Simulation summary

| formula | case | theory | remark | result |
|---|---|---|---|---|
| reaction Rh(C2H4)2(acac)* → Rh(C2H4)2* + acac* on Rh(111) precovered with 1.3 acac per nm² | 1.57 nm² cell, acac: acetylacetonate | rev-vdW-DF2 | this method missed its lab check on clean surfaces' barriers; any barrier to entering the layer is left out | TS energy vs. gas-phase reactant -1.74 eV |
| reaction Ir(cod)(Cp)* → Ir(cyclo[CCHCHCHCH])(cod)* + H* on Ir(211) precovered with 5.5 H per nm² | 1.82 nm² cell, cod: 1,5-cyclooctadiene | r2SCAN+rVV10//rev-vdW-DF2 | the same calculation in rev-vdW-DF2 missed its lab check on clean surfaces' barriers; the barrier may be far too high, as the path may not begin at the reactant's lowest pose | TS energy vs. gas-phase reactant -2.53 eV |
| reaction Ru(CH2CHCHCH2)(PhEt)* → Ru(cyclo[C(CHCH3)CHCHCHCHCH])(CH2CHCHCH2)* + H* on Ru(0001) precovered with 5.0 O per nm² | 1.59 nm² cell, PhEt: ethylbenzene | rev-vdW-DF2 | this method missed its lab check on clean surfaces' barriers | TS energy vs. gas-phase reactant -2.29 eV; coverage-induced shift of the transition-state energy from its clean-surface value, both relative to the gas phase 0.64 eV |
| the reaction Mo(CH2CHCH2)4* → Mo(CH2CHCH2)3(CH2CHCH)* + H* on Mo(110) precovered with 2.9 CH2CHCH2 per nm² | 1.75 nm² cell | optB88-vdW//rev-vdW-DF2 | the same calculation in rev-vdW-DF2 missed its lab check on clean surfaces' barriers; the layer rearranges into a higher form than its reference, and a lower one may exist; the search may have missed a lower arrangement of the layer; a lower path may have been missed; any barrier to entering the layer is left out | TS energy vs. gas-phase reactant -0.40 eV |